## FeCoNi2 (I4/mmm)
r²SCAN results
saturation magnetic polarisation Js: 1.60 T
spin polarization at EF: -53 %

## rubidium metaphosphate (#14)
r²SCAN results
Pugh's ductility index (B/G): 1.97
speed of longitudinal sound waves: 3.85 km/s
transverse wave speed cT: 2.12 km/s
Debye sound velocity vD: 2.36 km/s
ΘD: 276 K
minimum lattice contribution to the thermal conductivity: 0.69 W/m·K

## Zr6GeTe2 (P-62m)
r²SCAN results
partial DOS of Zr 4d states at EF per eV and Zr atom: 0.90
partial DOS of Ge 4s states at EF per eV and Ge atom: 0.012
partial DOS of Ge 4p states at EF per eV and Ge atom: 0.12
partial DOS of Te 5s states at EF per eV and Te atom: 0.011
partial DOS of Te 5p states at EF per eV and Te atom: 0.074

## Pd3Cu2Ga (#65)
r²SCAN results
mean atoms-in-molecules (AIM) basin volume for Pd: 15.9 Å3
mean atoms-in-molecules (AIM) basin volume for Cu: 11.2 Å3
mean atoms-in-molecules (AIM) basin volume for Ga: 11.1 Å3

## C23H27BrO4 (P1)
r2SCAN+SOC results
spin splitting of the valence band: 0.00 meV
magnitude of the conduction-band spin splitting: 1 meV

## V3Cr3Mn2 (#47)
r²SCAN results
reflectance at 450 nm: 54 %
reflectance at 550 nm: 52 %
reflectance at 633 nm: 51 %
reflectance at 650 nm: 51 %

## dicobalt arsenide (#225)
r²SCAN results
interband ε2 at 3 eV: 14
interband ε2 at 5 eV: 5.8

## RaHAt (#129)
r2SCAN+rVV10 results
effective hole mass parallel to the ab plane: 0.99 mₑ
m*h,∥c: 0.44 mₑ

## CsKC4N6 (#15)
r²SCAN results
E_hull: 124 meV/atom
cohesive energy: 5.19 eV atom⁻¹
density ρ: 2.27 g/cm3

## ScMn2GeC (#63)
r²SCAN results
magnetic moment per atom: 0.00 Bohr magnetons per atom

## URu2Zn20 (#227)
r²SCAN results
mean atoms-in-molecules (AIM) basin volume for U: 21.7 Å3
mean atoms-in-molecules (AIM) basin volume for Ru: 17.2 Å3
mean atoms-in-molecules (AIM) basin volume for Zn: 14.7 Å3

## Tl3LaY2Te6 (C2/m)
r2SCAN+rVV10 results
formation energy per atom: -1.27 eV atom⁻¹

## Ba3Pd7Pt2 (#166)
r²SCAN results
shortest Pd–Pt bond length: 2.68 angstrom
nearest-neighbour Pd–Pd distance: 2.81 angstrom
shortest Ba–Pd bond length: 3.23 angstrom
shortest Ba–Pt bond length: 3.26 angstrom

## C3H6N7NaO2 (#15)
r2SCAN+rVV10 results
C 2p electron count per atom (filled states): 2.4
centroid of the occupied C 2p PDOS (E_VBM = 0): -5.53 eV
O 2p electron count per atom (filled states): 5.1
centroid of the occupied O 2p PDOS (E_VBM = 0): -3.06 eV
N 2p electron count per atom (filled states): 3.4
centroid of the occupied N 2p PDOS (E_VBM = 0): -3.87 eV

## Ba2GaGeAs (#59)
r2SCAN+rVV10 results
Vzz at the As nucleus: 14.2 ×10²¹ V/m²
electric field gradient asymmetry η at the arsenic nucleus: 0.68
unsigned quadrupole coupling constant (QCC) of As: 107 MHz
highest As NQR frequency: 57.2 MHz

## YPd2F11 (#140)
HSE06 results
theoretical smallest direct gap: 3.41 eV
theoretical Eg^SOC: 3.37 eV

## Mg3SnSe4 (#121)
r2SCAN+rVV10 results
remark: elastically unstable
density ρ: 3.68 g/cm3

## Ca2Rh3As (#166)
r²SCAN results
mean atomic volume: 17.5 Å³ per atom

## Y3AuGa12 (P4/mmm)
r²SCAN results
theoretical band gap Eg: 0.00 eV

## GdRhIn (#189)
r²SCAN results
interband ε2 at 0.5 eV: 102
interband ε2 at 0.75 eV: 61
interband ε2 at 1 eV: 33
interband ε2 at 1.25 eV: 26
interband ε2 at 1.5 eV: 17
interband ε2 at 2 eV: 19

## Y4CAsSe2 (P2/m)
r²SCAN results
bare Drude plasma energy: 3.53 eV
lowest principal unscreened plasma frequency: 3.25 eV
lowest plasmon excitation energy: 1.19 eV
optical transparency window width ΔE above the plasmon: 0.12 eV
opaque-surface solar absorptance α_sol: 66 %
fraction of daylight transmitted by a 10-nm-thick film: 48 %

## Fr3IF2 (#71)
r2SCAN+rVV10 results
valence-band separation Ev1 − Ev2: 0.02 eV

## Na3Pa2NbN6 (C2/m)
r²SCAN results
mean atoms-in-molecules (AIM) basin volume for Na: 8.8 Å3
mean atoms-in-molecules (AIM) basin volume for Pa: 16.8 Å3
mean atoms-in-molecules (AIM) basin volume for Nb: 10.7 Å3
mean atoms-in-molecules (AIM) basin volume for N: 16.8 Å3

## CaRh2In9 (#191)
r²SCAN results
ρλ along the worst axis: 27.6 ×10⁻¹⁶ Ω m²

## Li4RhPdCd2 (#115)
r²SCAN results
Vzz at the Rh nucleus: -0.05 ×10²¹ V/m²
electric field gradient asymmetry η at the rhodium nucleus: 0.00
Vzz at the Cd nucleus: 2.54 ×10²¹ V/m²
electric field gradient asymmetry η at the cadmium nucleus: 0.76

## NbVO4 (#109)
r2SCAN+U shifted to the HSE06 gap results
theoretical offset of the absorption onset above the band gap: 0.06 eV
threshold energy for direct absorption of 10 per micrometer: 2.70 eV
coefficient of direct absorption for 589 nm light: 0.00 per μm
limiting efficiency of a 0.5-micrometre-thick solar cell based on the direct absorption spectrum: 13.2 %

## V2GaSn2 (#64)
r²SCAN results
formation energy per atom: -0.14 eV atom⁻¹

## RuGa3 (P42/mnm)
r²SCAN results
shortest Ru–Ga bond length: 2.43 angstrom

## CsTbP4O12 (#4)
r²SCAN results
electron m* at 3° relative to [101]: 0.55 mₑ
electron m* at 16° relative to [10−1]: 0.56 mₑ
me*[010]: 0.57 mₑ

## SrTi2Pt2 (#139)
r²SCAN results
N(EF) with SOC: 0.65 per eV per atom

## La2ScAlO (#123)
r²SCAN results
formation energy per atom: -1.44 eV atom⁻¹

## Ba3LaMn2O8 (#38)
r2SCAN+U results
normalized volume derivative of the magnetic moment, (V/M)(dM/dV): 0.36
bulk modulus −V(∂P/∂V): 121 GPa